{"compound": "cubic IrMnRhSi", "space_group": "#216", "method": "DFT-HSE06", "net magnetic moment [μB/atom]": 1.26}
{"compound": "trigonal Fe5Si(11-20) slab", "space_group": "#164", "system": "slab thickness = 7.9 Å", "method": "HSE12s", "net magnetic moment [μB/atom]": 2.41}
{"compound": "orthorhombic C3CrTaZr(010) slab", "space_group": "#44", "system": "slab thickness = 8.9 Å", "method": "WC", "net magnetic moment [μB/atom]": 0.33}
{"compound": "trigonal FeINaO6", "space_group": "#149", "method": "LDA+U", "net magnetic moment [μB/atom]": 0.22}